DFT results

Co2SiTi, film with its surfaces parallel to the (110) planes, about 8 Å thick, with Rh for the outermost Co / HSE06 (remark: doubtful) / work function Φ 4.34 eV
Ba3Ga2, film with its surfaces parallel to the (110) planes, about 12 Å thick, with Ca for the outermost Ba / HSE06 / calculated bandgap 0.00 eV
post-perovskite sodium trifluorozincate, neutral F vacancy (site 1 of 2), 30-atom cell / r2SCAN / maximum atom-resolved spin moment 0.126 μB
N2Zr3 [R-3c, rhombohedral], neutral interstitial Zr, 30-atom cell, Zr-rich / MACE-MPA-0 (machine-learned potential) / E_form 6.42 eV
FeLiN [Pmn2_1, orthorhombic] / MACE-MPA-0 (machine-learned potential) / heat of formation -0.37 eV per atom
Ag4Se5Sn [I4/m, tetragonal] / MACE-MPA-0 (machine-learned potential) / bulk elastic modulus 53 GPa
GaNi6Zn8(10-11) [R-3, rhombohedral], 11.1 Å film / r²SCAN+rVV10 / γ_surf 1.79 J/m²
TaVPt14 [P4/mmm] / r2SCAN / a-axis lattice constant 5.541 Å / unit-cell parameter c 7.932 Å
AlN (aluminium nitride) [R3m, rhombohedral], substitutional P impurity at the N site (site 2 of 5), 1 in 35 / HSE06 / ΔE_sub 4.09 eV
NbS2Se6W3 [Imm2, orthorhombic] / r²SCAN+rVV10 / a-axis lattice constant 3.311 Å / b 25.68 Å / unit-cell parameter c 5.736 Å
FeSi-type cobalt monosilicide, substitutional Hf impurity at the Co site, 1 in 16 / HSE06 / ΔE_sub 3.17 eV
AuNiV2 [P4/mmm, tetragonal], neutral Ni vacancy, 32-atom cell, from the pure elements / HSE06 (remark: doubtful: it includes the strain energy of another functional's geometry) / E_form 1.97 eV
AsGa6N2P3 [P3m1, trigonal], neutral N vacancy (site 1 of 2), 36-atom cell / HSEsol (remark: doubtful) / M_tot per cell 1 μB
Pt4Si4Zr3 [Immm, orthorhombic] / SCAN+rVV10 / cell volume per atom 15.8 Å³/atom
BaB6 (barium boride) [Pm-3m, cubic], neutral interstitial Ba, 56-atom cell, Ba-rich / PBEsol / E_form 8.72 eV
Fe9Ge [C2/m, monoclinic] / PBEsol / cell volume per atom 11.1 Å³/atom
Mn4NbZr [F-43m, cubic], neutral Nb vacancy, 24-atom cell / rMS-RPBEl (remark: doubtful) / density of states within about 0.4 eV of the Fermi energy 1.113 states/eV per atom / spin polarization near E_F -7.59 % / M_tot per cell 21.21 μB / maximum atom-resolved spin moment 2.216 μB
CuHfMgZn [F-43m, cubic] / r2SCAN / calculated bandgap 0.00 eV
AuPt2Sr6(10-10) [P-31m, trigonal], 12.9 Å film / SOGGA / work function Φ 2.70 eV
AgCuIrMg3Y3 [P3, trigonal], neutral Ag-on-Mg antisite, 27-atom cell / HSE06 / density of states within about 0.4 eV of the Fermi energy 0.623 states/eV per atom
MoV6 [P-1, triclinic] / r2SCAN / calculated bandgap 0.00 eV
MgCN2 (magnesium carbodiimide) [R-3m, rhombohedral], (11-20) facet, 8.2 Å film / HSE06 / average nearest-neighbor distance ⟨d_NN⟩ 1.441 Å / z_max − z_min of the slab's atomic positions 6.629 Å / minimum interatomic distance 1.215 Å
CuPt4Sn(100) [C2/m, monoclinic], 6.6 Å film / r²SCAN+D3(BJ) / γ_surf 1.92 J/m²
AlFe2Mn [Fm-3m, cubic], substitutional vanadium impurity at the Mn site, 1 in 8 / r2SCAN (remark: not the ground state; doubtful) / ΔE_sub -0.73 eV
AuCsTe2Zn [Cmme, orthorhombic] / HSE06 / calculated maximum gap around the Fermi energy 2.200 eV / calculated energy gap between occupied and unoccupied states 2.200 eV
AsGa2In4P5 [Cm, monoclinic], neutral In vacancy (site 1 of 4), 36-atom cell / PBEsol (remark: doubtful: the moment doesn't fit the electron count, so bands are partly filled on this k-mesh) / M_tot per cell 0.681 μB / maximum atom-resolved spin moment 0.131 μB
KSbF6 (potassium antimony hexafluoride) [Fm-3m, cubic] / PBEsol+D3(BJ) / cell volume per atom 22.6 Å³/atom
Zr2Si (dizirconium silicide) [I4/mcm, tetragonal], substitutional Na impurity at the Si site, 25% Na / MS-PBEl / density of states within about 0.4 eV of the Fermi energy 0.715 states/eV per atom
AsBi3Se3 [P2_1/m, monoclinic] / r2SCAN / a-axis lattice constant 8.538 Å / b 4.216 Å / unit-cell parameter c 12.16 Å
Pt3Se8Ta [P-3m1, trigonal], substitutional Cl impurity at the Se site (site 2 of 4), 1 in 24 / r²SCAN+D3(BJ) / a-axis lattice constant 3.664 Å / unit-cell parameter c 22.44 Å / average nearest-neighbor distance at the 3-coordinate dopant site 2.586 Å / relative change in volume per atom -0.738 %
Al2CaGa2(100) [P4/nmm, tetragonal], 8.6 Å film / rVV10 / work function Φ 4.05 eV
MgS5SeZn5 [R3m, rhombohedral], substitutional As impurity at the S site (site 4 of 5), 1 in 20 / HLE16 / M_tot per cell 1.002 μB / maximum atom-resolved spin moment 0.414 μB